Computed values

FeO4V-IV, start: r²SCAN / spin-polarised G0W0 from r2SCAN (with r2SCAN+U's spin-orbit coupling added) / band gap by G0W0 from r2SCAN with spin-orbit coupling: 2.14 eV / splitting of the conduction edge between the spins by G0W0 from r2SCAN with spin-orbit coupling: 0.00 eV / margin from the conduction edge up to the lowest empty d level by G0W0 from r2SCAN with spin-orbit coupling: 0.00 eV
Nb3O8Sc (space group P-4m2) / DFT-r2SCAN / density: 4.98 g/cm³ / energy above competing phases: 83 meV/atom / cohesive energy: 6.83 eV/atom / states at Fermi level: 0.17 per eV per atom
AgBe3CoCu5 (space group P4mm) / DFT-r2SCAN / energy of formation: -0.1 eV per atom
ordered Ge0.5Si0.5O2 (space group Cmmm), temperature: 300, grain: 20 / DFT-r2SCAN / lattice thermal conductivity along c at 300 K by the Boltzmann equation in r2SCAN: 70.01 W/(m K)